Within PET-OMat-S (machine-learned potential), TaWMo2C4 (space group Pmm2) is found to have a volume of 10.7 Å³ per atom. Within PBEsol, NbInO2 (space group R-3m) is found to have an energy of formation of -1.76 eV per atom. Within PET-OMAD-S (machine-learned potential), BaMgRh2N2 (space group P4/mmm) is found to have a lowest optical phonon at the zone centre (negative if imaginary) of -88.51 cm⁻¹. Ag4Al3 (space group Immm) (biaxially strained by +1% in the (001) plane) was studied in PET-MAD-S 1.6 (machine-learned potential), where its volume equals 16.6 Å³ per atom. In2AlP2As (space group P-3m1) was studied in TM, where its density of states within about 0.2 eV of the Fermi level equals 0.411 states/eV per atom. IrNi2Ag (space group R-3m) was studied in PBEsol, where its energy of formation equals 0.15 eV per atom. Within vdW-DF2, Nb3IrPt2 (space group P4/mmm) is found to have a calculated band gap of 0.00 eV. Si3Ge2Sn (space group I-4m2) (-1.2% uniaxial deformation along [001]) was studied in PET-MAD-S 1.6 (machine-learned potential), where its lowest optical phonon at the zone centre (negative if imaginary) equals 70.85 cm⁻¹, its mean lattice thermal conductivity at 300 K equals 26.23 W/(m K), its lattice thermal conductivity across the c axis at 300 K equals 31.63 W/(m K) and its mean lattice thermal conductivity at 300 K with a single isotope of each element equals 28.95 W/(m K). Within HSE06, Ga2Al3P4As (space group Imm2) (+2.4% biaxial strain in the (010) plane) is found to have a calculated band gap of 2.05 eV. Within SevenNet-0 (machine-learned potential), FePd3Al4 (space group P4/mmm) is found to have a volume of 13.8 Å³ per atom. Co2MnIn (space group Fm-3m) was studied in HSE06 (remark: doubtful), where its volume equals 15.5 Å³ per atom. CaHg3F8 (space group Pm-3m) was studied in PBEsol, where its transverse speed of sound in a polycrystal equals 1.650 km/s and its elastic Debye temperature equals 230.5 K.